{"formula": "Ba-Pd-In compound Ba₃Pd₄In₂", "sg": "C2/m", "xc": "r2SCAN", "formation energy [eV per atom]": -0.66}
{"formula": "Zr-V-Co compound Zr₂V₃Co", "sg": "R3̄m", "xc": "r2SCAN", "formation energy [eV per atom]": -0.10}
{"formula": "Y-Rh-Zn compound Y₆RhZn", "sg": "I4/mmm", "xc": "r2SCAN", "formation energy [eV per atom]": -0.27}
{"formula": "BaEuAg2As2", "sg": "P-3m1", "xc": "r²SCAN+rVV10", "formation energy [eV per atom]": -0.94}
{"formula": "LiTlRuBr₆ (lithium thallium ruthenium bromide)", "sg": "P312", "xc": "r²SCAN+rVV10", "formation energy [eV per atom]": -0.77}
{"formula": "Sb₃As", "sg": "Pmm2", "xc": "r²SCAN+rVV10", "formation energy [eV per atom]": 0.03}
{"formula": "TiV₃C₂As₂", "sg": "P3m1", "xc": "r2SCAN", "formation energy [eV per atom]": -0.73}
{"formula": "ordered CaIr₂Sn₀.₅Ge₁.₅", "sg": "P4̄m2", "xc": "r2SCAN", "formation energy [eV per atom]": -0.64}
{"formula": "CrFe4Pd", "sg": "F-43m", "xc": "r2SCAN", "formation energy [eV per atom]": 0.04}
{"formula": "Ba5Cu", "sg": "Cm", "xc": "r2SCAN", "formation energy [eV per atom]": 0.04}
{"formula": "lithium cobalt arsenate", "sg": "Pnma", "xc": "r²SCAN+U", "formation energy [eV per atom]": -1.71}
{"formula": "Zr-Ga-Al compound ZrGa₆Al", "sg": "Cmmm", "xc": "r2SCAN", "formation energy [eV per atom]": -0.13}
{"formula": "CmI₂Br", "sg": "C2/m", "xc": "r²SCAN+rVV10", "formation energy [eV per atom]": -1.68}
{"formula": "La₆Au₃N (lanthanum gold nitride)", "sg": "P2₁/c", "xc": "r2SCAN", "formation energy [eV per atom]": -0.82}
{"formula": "Li2Fe4O3F8", "sg": "P-1", "xc": "r²SCAN+U", "formation energy [eV per atom]": -2.45}
{"formula": "SrTaO2N", "sg": "Pc", "xc": "r2SCAN", "formation energy [eV per atom]": -2.68}
{"formula": "Ce2ThPu3P6", "sg": "C2/m", "xc": "r2SCAN", "formation energy [eV per atom]": -1.66}
{"formula": "K₂Au(IO₃)₅", "sg": "Cmc2₁", "xc": "r2SCAN", "formation energy [eV per atom]": -0.59}
{"formula": "Y₃Sc₅S₈ (yttrium scandium sulfide)", "sg": "R3̄m", "xc": "r2SCAN", "formation energy [eV per atom]": -2.15}
{"formula": "SmGd₃Al₄O₁₂ (samarium gadolinium aluminum oxide)", "sg": "Pm", "xc": "r2SCAN", "formation energy [eV per atom]": -3.59}
{"formula": "AgV₆O₁₅ (silver vanadium oxide)", "sg": "Cm", "xc": "r²SCAN+U", "formation energy [eV per atom]": -2.19}
{"formula": "Sc₂Pt₅Si₃ (scandium platinum silicide)", "sg": "Cmc2₁", "xc": "r2SCAN", "formation energy [eV per atom]": -1.05}
{"formula": "Zr-Ag compound Zr₂Ag", "sg": "I4/mmm", "xc": "r2SCAN", "formation energy [eV per atom]": -0.10}
{"formula": "Y-Co-Sn compound Y₁₂Co₅Sn", "sg": "Immm", "xc": "r2SCAN", "formation energy [eV per atom]": -0.21}
{"formula": "La-Pd-Al compound La₃Pd₃Al₈", "sg": "Immm", "xc": "r2SCAN", "formation energy [eV per atom]": -0.69}
{"formula": "Zr₂VTe₄ (zirconium vanadium telluride)", "sg": "C2/m", "xc": "r²SCAN+rVV10", "formation energy [eV per atom]": -0.96}
{"formula": "Zr8Zn", "sg": "I4/mmm", "xc": "r2SCAN", "formation energy [eV per atom]": 0.00}
{"formula": "MnRh2Ir8", "sg": "C2/m", "xc": "r2SCAN", "formation energy [eV per atom]": -0.09}
{"formula": "Na₂MnP₅O₁₅", "sg": "P2₁/m", "xc": "r²SCAN+U", "formation energy [eV per atom]": -2.42}
{"formula": "FrTiTe₂ (francium titanium telluride)", "sg": "C2/c", "xc": "r²SCAN+rVV10", "formation energy [eV per atom]": -1.06}
{"formula": "Ni-Au-Sn compound Ni₂AuSn", "sg": "Fm3̄m", "xc": "r2SCAN", "formation energy [eV per atom]": -0.06}
{"formula": "Na₂CdPuSe₄ (sodium cadmium plutonium selenide)", "sg": "P2/m", "xc": "r²SCAN+rVV10", "formation energy [eV per atom]": -1.31}